TiS3 (space group P21/m) was studied in r2SCAN+D4, where its highest zone-centre mode frequency (LO/TO splitting included) equals 573 cm-1.

γ-CuI (space group F-43m) was studied in PBE0, where its highest zone-centre mode frequency (LO/TO splitting included) equals 142 cm-1 and its LO(Γ) frequency equals 142 cm-1. As measured, it has a zone-centre LO phonon of 18.7 meV (zincblende, 4 K).

Within PBE+D3, Ta3N5 (space group Cmcm) is found to have a highest zone-centre mode frequency (LO/TO splitting included) of 937 cm-1.

monoclinic Ga2S3 (space group Cc) was studied in r2SCAN+rVV10, where its highest zone-centre mode frequency (LO/TO splitting included) equals 434 cm-1. Measurements on Ga2S3 (γ, F-43m) find a zone-centre LO phonon of 10.8 THz (298 K, infrared reflectivity).

Ta2AlC MAX phase (space group P63/mmc) was studied in BLYP (remark: the same as without the splitting, since it is a metal in BLYP), where its highest zone-centre mode frequency (LO/TO splitting included) equals 617 cm-1.

perovskite KCoF3 (space group Pm-3m) was studied in RPBE, where its highest zone-centre mode frequency (LO/TO splitting included) equals 419 cm-1.

RbCoF3 (space group Pm-3m) was studied in PBE+U, where its highest zone-centre mode frequency (LO/TO splitting included) equals 427 cm-1.

zincochromite (ZnCr2O4) was studied in r2SCAN+U, harmonic (remark: with Born charges and ε∞ in PBEsol+U), where its highest zone-centre mode frequency (LO/TO splitting included) equals 689 cm-1.

zinc-blende MnS was studied in B3LYP, where its highest zone-centre mode frequency (LO/TO splitting included) equals 333 cm-1 and its LO(Γ) frequency equals 333 cm-1.

CuFeS2 (space group I-42d) was studied in hybrid DFT (HSE06), where its highest zone-centre mode frequency (LO/TO splitting included) equals 396 cm-1.

Within RPBE, HgCl (space group I4/mmm) (remark: it relaxed far from the starting structure) is found to have a highest zone-centre mode frequency (LO/TO splitting included) of 303 cm-1.

PtSe2 (space group P-3m1) was studied in DFT (PBEsol) (remark: the same as without the splitting, since it is a metal in PBEsol), where its highest zone-centre mode frequency (LO/TO splitting included) equals 218 cm-1.